First-principles data

Q: What does r²SCAN+rVV10 give for layered hexagonal (held flat) GaN with Zr on 12.5% of the cation sites and compensating vacancies on 4.17% of the cation sites (stress-free, one quasi-random Ga40Zr6N48 cell) (remark: not checked against measurements)?
A: The lattice constant a is 3.355 Å and the lattice constant c is 4.709 Å.

Task: estimate the r²SCAN+rVV10 result for wurtzite Al0.75Sc0.25N with B on 4.17% of the cation sites (stress-free, one quasi-random Al34Sc12B2N48 cell) (remark: not checked against measurements).
Answer: lattice constant a 3.201 Å and lattice constant c 4.960 Å

Q: What does r²SCAN+rVV10 give for a rutile TiO₂ supercell (8 formula units) containing 1 oxygen vacancy and 2 Al substituting for Ti (film orientation: (110), biaxial strain: -2%, space group: Cm, configuration: lowest in energy found, axes: ideal rutile cell with a ≤ b) (remark: not checked against measurements)?
A: The lattice constant a is 4.525 Å, the lattice constant b is 4.525 Å, the lattice constant c is 2.895 Å, the volume per formula unit is 29.58 Å³ and the largest deviation of a cell angle from 90° is 3.7 degrees.

Q: What does HSE06 hybrid DFT give for the polar Pca2₁ phase of ZrO₂ with 6.25 cat.% Ge (0 GPa, Zr₃₀Ge₂O₆₄ quasirandom supercell, single configuration) (remark: not checked against measurements)?
A: The lattice constant a is 5.306 Å, the lattice constant b is 5.037 Å and the lattice constant c is 5.068 Å.

Q: What does r2SCAN meta-GGA give for polar orthorhombic (Pca21) ZrO2 with Lu on 6.25% of the cation sites and compensating vacancies on 1.56% of the O sites ((001) film at -2% biaxial strain, one quasi-random Zr30Lu2O63 cell) (remark: not checked against measurements)?
A: The lattice constant a is 5.183 Å, the lattice constant b is 4.981 Å and the lattice constant c is 5.188 Å.

Q: What does DFT-LDA give for Y-substituted GaN in the rocksalt structure (Y cation-site fraction 41.7%) (0 GPa, Ga₂₈Y₂₀N₄₈ quasirandom supercell, single configuration) (remark: not checked against measurements)?
A: The lattice constant a is 4.556 Å.

Q: What does DFT (PBEsol) give for wurtzite-structure Zn₀.₆₇Mg₀.₃₃O with 2.08% cation-site occupancy by hafnium and 2.08% charge-compensating metal-site vacancies (0 GPa, Zn₃₀Mg₁₆HfO₄₈ quasirandom supercell, single configuration) (remark: not checked against measurements)?
A: The lattice constant a is 3.270 Å and the lattice constant c is 5.108 Å.

Task: estimate the r²SCAN+rVV10 result for Ga₀.₇₅Sc₀.₂₅N (wurtzite), Gd content 8.33% of cation sites (0 GPa, Ga₃₂Sc₁₂Gd₄N₄₈ quasirandom supercell, single configuration) (remark: not checked against measurements).
Answer: lattice constant a 3.329 Å and lattice constant c 5.213 Å

Q: What does DFT (PBEsol) give for the polar Pca2₁ phase of HfO₂ with 3.12 cat.% Si and 3.12 cat.% Ti (0 GPa, Hf₃₀SiTiO₆₄ quasirandom supercell, single configuration) (remark: not checked against measurements)?
A: The lattice constant a is 5.243 Å, the lattice constant b is 4.995 Å and the lattice constant c is 5.022 Å.

Q: What does r2SCAN meta-GGA give for polar orthorhombic (Pca21) ZrO2 with Ce on 12.5% of the cation sites ((001) film at +2% biaxial strain, one quasi-random Zr28Ce4O64 cell) (remark: not checked against measurements)?
A: The lattice constant a is 5.429 Å, the lattice constant b is 5.226 Å and the lattice constant c is 5.097 Å.

Q: What does DFT-LDA give for TiO₂ (rutile phase, 8-f.u. supercell, 7 Ti replaced with Ge) (one quasi-random cell, stress-free, space group Immm, the ideal rutile cell's axes a ≤ b) (remark: not checked against measurements)?
A: The lattice constant a is 4.405 Å, the lattice constant b is 4.405 Å, the lattice constant c is 2.877 Å, the volume per formula unit is 27.92 Å³ and the largest deviation of a cell angle from 90° is 0.2 degrees.

Task: estimate the DFT-LDA result for a periodic (100) heterostructure of rutile-structured TiO₂ and SnO₂ (2 and 1 cation planes in turn, stress-free, space group Pnn2, the ideal rutile cell's axes) (remark: not checked against measurements; the rutile cell can't hold a distortion that may lower it).
Answer: lattice constant a 4.621 Å, lattice constant b 4.616 Å, lattice constant c 3.006 Å and volume per formula unit 32.06 Å³